In4SnBi4 (space group I4/m)
functional: r2SCAN+rVV10
states at the Fermi level per eV per atom of its element (In 5s): 0.15
states at the Fermi level per eV per atom of its element (In 5p): 0.27
states at the Fermi level per eV per atom of its element (Sn 5s): 0.10
states at the Fermi level per eV per atom of its element (Sn 5p): 0.34
states at the Fermi level per eV per atom of its element (Bi 6s): 0.032
states at the Fermi level per eV per atom of its element (Bi 6p): 0.67

USiAsO (space group Pmmn)
functional: DFT (r2SCAN)
states at the Fermi level per eV per atom of its element (U 6d): 0.11
states at the Fermi level per eV per atom of its element (U 5f): 0.55
states at the Fermi level per eV per atom of its element (Si 3p): 0.31
states at the Fermi level per eV per atom of its element (As 4s): 0.006
states at the Fermi level per eV per atom of its element (As 4p): 0.090
states at the Fermi level per eV per atom of its element (O 2p): 0.009

Sc5CoPd2 (space group Pbam)
functional: DFT (r2SCAN)
states at the Fermi level per eV per atom of its element (Sc 3d): 0.59
states at the Fermi level per eV per atom of its element (Co 3d): 0.28
states at the Fermi level per eV per atom of its element (Pd 4d): 0.12

tetragonal ordered Hf0.5Ti0.5NiGe2 (space group P4mm)
functional: DFT (r2SCAN)
states at the Fermi level per eV per atom of its element (Hf 5d): 0.75
states at the Fermi level per eV per atom of its element (Ti 3d): 1.29
states at the Fermi level per eV per atom of its element (Ni 3d): 0.66
states at the Fermi level per eV per atom of its element (Ge 4s): 0.026
states at the Fermi level per eV per atom of its element (Ge 4p): 0.25